First-principles data

MnP-type PtSi, (001) slab, thickness t = 11.9 Å
functional: PET-OMAD-S (machine-learned potential)
surface energy: 1.69 J/m²